Computed values

Crystal; Space group; System; Method; Result
Hf3Ti2In; -; (010) film, about 13 Å thick ({110} on the underlying tetragonal axes); HSE06 hybrid DFT; work function 3.8 eV
monoclinic RbEuAsS3; P21/c; H_i⁰, 24-atom supercell; DFT (PBEsol); largest shift of a host atom 0.389 Å